Q: What does DFT (r2SCAN) give for wurtzite AlN in No. 186?
A: The C33 is 387.4 GPa, the C44 is 124.0 GPa, the ν (Hill average) is 0.239, the empirical Vickers hardness estimate is 20.21 GPa, the longitudinal sound velocity vl (polycrystalline) is 10.92 km s⁻¹ and the S-wave velocity of the polycrystalline material is 6.390 km s⁻¹.
Experiment gives it a C33 of 395 GPa (hexagonal, single crystal, 298 K), a C44 of 125 GPa, a Poisson's ratio of 0.25 (hexagonal, ceramic), a Vickers hardness of 12 GPa (ceramic, hot-pressed), a longitudinal speed of sound of 10.73 km/s (ceramic, sample density 3.254 g/cm3) and a transverse speed of sound of 6280 m/s (ceramic).

Q: What does hybrid DFT (HSE06) give for Ta2SiC in P63/mmc?
A: The C33 is 391.1 GPa, the C44 is 224.0 GPa, the ν (Hill average) is 0.281, the longitudinal sound velocity vl (polycrystalline) is 5.770 km s⁻¹, the S-wave velocity of the polycrystalline material is 3.184 km s⁻¹ and the θD^el is 442.1 K.

Task: estimate the DFT-PBEsol result for the Nb-Cu compound Nb₃Cu₂ in No. 139.
Answer: C33 299.2 GPa, C44 59.02 GPa, ħω_p (directional average) 5.091 eV, in-plane Drude plasma frequency 5.346 eV, mean ρ0 × λ over crystal directions 9.906 10⁻¹⁶ Ω m² and in-plane ρλ product 8.652 10⁻¹⁶ Ω m²

Task: estimate the DFT-PBEsol result for the Nb-Co-Al compound NbCo₄Al₅ in No. 123.
Answer: C33 269.7 GPa, C44 144.0 GPa, ν (Hill average) 0.247, longitudinal sound velocity vl (polycrystalline) 7.255 km s⁻¹, S-wave velocity of the polycrystalline material 4.204 km s⁻¹ and θD^el 602.6 K

Task: estimate the HSE06+D3(BJ) result for ZrPtSe₂Te₂ in No. 156.
Answer: C33 67.89 GPa, C44 37.07 GPa and ν (Hill average) 0.213

Q: What does DFT-PBEsol give for LaV₂Si₂C in No. 123?
A: The C33 is 267.8 GPa, the C44 is 115.9 GPa, the ν (Hill average) is 0.210, the longitudinal sound velocity vl (polycrystalline) is 7.437 km s⁻¹, the S-wave velocity of the polycrystalline material is 4.505 km s⁻¹ and the θD^el is 600.4 K.

Q: What does DFT-PBEsol give for RuPd₂NiGe₂ (ruthenium palladium nickel germanide) in No. 115?
A: The C33 is 302.8 GPa, the C44 is 36.98 GPa, the ħω_p (directional average) is 3.773 eV, the in-plane Drude plasma frequency is 4.091 eV, the bare c-axis plasma frequency ωp,c is 3.037 eV and the mean ρ0 × λ over crystal directions is 11.46 10⁻¹⁶ Ω m².

Task: estimate the BEEF-vdW result for the Cd-Nb-Ni compound CdNbNi₂ in No. 123.
Answer: C33 159.5 GPa, C44 75.76 GPa, ν (Hill average) 0.355, longitudinal sound velocity vl (polycrystalline) 4.554 km s⁻¹, S-wave velocity of the polycrystalline material 2.158 km s⁻¹ and θD^el 292.4 K

Task: estimate the Hartree-Fock result for MgHgZnSe₃ (magnesium mercury zinc selenide) in No. 156.
Answer: C33 95.28 GPa, C44 19.86 GPa, ν (Hill average) 0.308, longitudinal sound velocity vl (polycrystalline) 3.951 km s⁻¹, S-wave velocity of the polycrystalline material 2.080 km s⁻¹ and θD^el 227.9 K

Q: What does hybrid DFT (HSE06) give for In₃SbSe₂ in No. 139?
A: The C33 is 134.4 GPa, the C44 is 20.20 GPa, the ν (Hill average) is 0.302, the longitudinal sound velocity vl (polycrystalline) is 3.636 km s⁻¹, the S-wave velocity of the polycrystalline material is 1.936 km s⁻¹ and the θD^el is 217.1 K.

Task: estimate the rVV10 result for SnW₄S₃Se₇ in No. 156.
Answer: C33 49.12 GPa, C44 12.66 GPa and ν (Hill average) 0.258

Task: estimate the DFT-PBEsol result for the Re-Ru compound Re₃Ru₅ in No. 187.
Answer: C33 719.0 GPa, C44 214.1 GPa, ν (Hill average) 0.254, longitudinal sound velocity vl (polycrystalline) 6.390 km s⁻¹, S-wave velocity of the polycrystalline material 3.672 km s⁻¹ and θD^el 506.4 K

Q: What does DFT-PBEsol give for ordered Sr₀.₇₅Ca₀.₂₅H₂ in No. 139?
A: The C33 is 76.19 GPa, the C44 is 26.14 GPa, the ν (Hill average) is 0.224, the longitudinal sound velocity vl (polycrystalline) is 5.180 km s⁻¹, the S-wave velocity of the polycrystalline material is 3.088 km s⁻¹ and the θD^el is 409.5 K.

Q: What does DFT-PBEsol give for MoTaNbC₃ (molybdenum tantalum niobium carbide) in No. 99?
A: The C33 is 760.4 GPa, the C44 is 137.8 GPa, the ν (Hill average) is 0.259, the longitudinal sound velocity vl (polycrystalline) is 7.566 km s⁻¹, the S-wave velocity of the polycrystalline material is 4.317 km s⁻¹ and the θD^el is 648.1 K.

Q: What does DFT-PBEsol give for Mg6Pd2Zn in P-3m1?
A: The C33 is 124.9 GPa, the C44 is 23.25 GPa, the ν (Hill average) is 0.305, the longitudinal sound velocity vl (polycrystalline) is 4.823 km s⁻¹, the S-wave velocity of the polycrystalline material is 2.552 km s⁻¹ and the θD^el is 326.6 K.

Task: estimate the DFT-PBEsol result for SrMg2P2O8 in R-3.
Answer: C33 68.20 GPa, C44 48.22 GPa, ν (Hill average) 0.218, longitudinal sound velocity vl (polycrystalline) 6.238 km s⁻¹, S-wave velocity of the polycrystalline material 3.747 km s⁻¹ and θD^el 551.4 K

Q: What does DFT-PBEsol give for Ti₄WC₄ (titanium tungsten carbide) in No. 87?
A: The C33 is 444.4 GPa, the C44 is 124.2 GPa, the ν (Hill average) is 0.233, the longitudinal sound velocity vl (polycrystalline) is 7.953 km s⁻¹, the S-wave velocity of the polycrystalline material is 4.695 km s⁻¹ and the θD^el is 698.4 K.

Task: estimate the rVV10 result for HfTi₂S₅Se in No. 156.
Answer: C33 46.05 GPa, C44 11.29 GPa and ν (Hill average) 0.238

Task: estimate the DFT-PBEsol result for the Ti-Ni-In compound TiNi₆In in No. 123.
Answer: C33 260.8 GPa, C44 120.4 GPa, ν (Hill average) 0.309, longitudinal sound velocity vl (polycrystalline) 5.869 km s⁻¹, S-wave velocity of the polycrystalline material 3.083 km s⁻¹ and θD^el 450.3 K

Q: What does DFT-PBEsol give for Mo2Al3 in P4/m?
A: The C33 is 238.5 GPa, the C44 is 117.9 GPa, the ν (Hill average) is 0.274, the longitudinal sound velocity vl (polycrystalline) is 6.786 km s⁻¹, the S-wave velocity of the polycrystalline material is 3.786 km s⁻¹ and the θD^el is 509.4 K.

Task: estimate the DFT-PBEsol result for rutile WO2 in P42/mnm.
Answer: C33 538.0 GPa, C44 153.9 GPa, maximum zone-centre vibrational frequency of the computational cell 744.2 cm^-1 and ν (Hill average) 0.286

Q: What does DFT-PBEsol give for In₂S₂Te in No. 109?
A: The C33 is 30.16 GPa, the C44 is 11.85 GPa, the ν (Hill average) is 0.235, the longitudinal sound velocity vl (polycrystalline) is 2.612 km s⁻¹, the S-wave velocity of the polycrystalline material is 1.538 km s⁻¹ and the θD^el is 161.4 K.

Q: What does DFT-PBEsol give for In4BP2As3 in R3m?
A: The C33 is 141.3 GPa, the C44 is 28.17 GPa, the ν (Hill average) is 0.313, the empirical Vickers hardness estimate is 4.251 GPa, the longitudinal sound velocity vl (polycrystalline) is 4.462 km s⁻¹ and the S-wave velocity of the polycrystalline material is 2.327 km s⁻¹.

Task: estimate the DFT-PBEsol result for TaWV₂C₄ (tantalum tungsten vanadium carbide) in No. 156.
Answer: C33 767.6 GPa, C44 102.9 GPa, ν (Hill average) 0.293, longitudinal sound velocity vl (polycrystalline) 7.042 km s⁻¹, S-wave velocity of the polycrystalline material 3.807 km s⁻¹ and θD^el 588.0 K

Q: What does DFT-PBEsol give for Ca₂CdO₃ (calcium cadmium oxide) in No. 164?
A: The C33 is 202.0 GPa, the C44 is 58.28 GPa, the ν (Hill average) is 0.283, the longitudinal sound velocity vl (polycrystalline) is 6.466 km s⁻¹, the S-wave velocity of the polycrystalline material is 3.557 km s⁻¹ and the θD^el is 497.3 K.

Q: What does DFT-PBEsol give for the Zr-W-Al compound Zr₂W₃Al in No. 166?
A: The C33 is 313.4 GPa, the C44 is 64.75 GPa, the ħω_p (directional average) is 4.761 eV, the in-plane Drude plasma frequency is 5.042 eV, the bare c-axis plasma frequency ωp,c is 4.142 eV and the mean ρ0 × λ over crystal directions is 9.571 10⁻¹⁶ Ω m².

Task: estimate the DFT-PBEsol result for AgTi₄SnC₂ (silver titanium tin carbide) in No. 187.
Answer: C33 265.8 GPa, C44 54.95 GPa, ν (Hill average) 0.275, longitudinal sound velocity vl (polycrystalline) 6.147 km s⁻¹, S-wave velocity of the polycrystalline material 3.427 km s⁻¹ and θD^el 469.7 K

Task: estimate the hybrid DFT (HSE06) result for CuAlBr₄ (copper aluminum bromide) in No. 82.
Answer: C33 16.14 GPa, C44 7.98 GPa, ν (Hill average) 0.186, longitudinal sound velocity vl (polycrystalline) 1.945 km s⁻¹, S-wave velocity of the polycrystalline material 1.207 km s⁻¹ and θD^el 124.4 K

Task: estimate the DFT (r2SCAN) result for SrPtSn₂Si (strontium platinum tin silicide) in No. 107.
Answer: C33 126.7 GPa, C44 40.87 GPa, ν (Hill average) 0.300, longitudinal sound velocity vl (polycrystalline) 4.032 km s⁻¹, S-wave velocity of the polycrystalline material 2.154 km s⁻¹ and θD^el 250.4 K

Q: What does hybrid DFT (HSE06) give for the W-Ru-Al compound WRu₄Al₃ in No. 139?
A: The C33 is 462.3 GPa, the C44 is 133.5 GPa, the ν (Hill average) is 0.265, the longitudinal sound velocity vl (polycrystalline) is 6.647 km s⁻¹, the S-wave velocity of the polycrystalline material is 3.758 km s⁻¹ and the θD^el is 522.5 K.

Q: What does DFT-PBEsol give for Hf2Co in I4/mcm?
A: The C33 is 217.8 GPa, the C44 is 34.77 GPa, the ħω_p (directional average) is 3.253 eV, the in-plane Drude plasma frequency is 3.221 eV, the bare c-axis plasma frequency ωp,c is 3.314 eV and the mean ρ0 × λ over crystal directions is 13.22 10⁻¹⁶ Ω m².

Q: What does PBEsol+U give for BaSnV2O8 in P-3m1?
A: The C33 is 97.68 GPa, the C44 is 21.07 GPa, the ν (Hill average) is 0.339, the longitudinal sound velocity vl (polycrystalline) is 5.070 km s⁻¹, the S-wave velocity of the polycrystalline material is 2.501 km s⁻¹ and the θD^el is 330.2 K.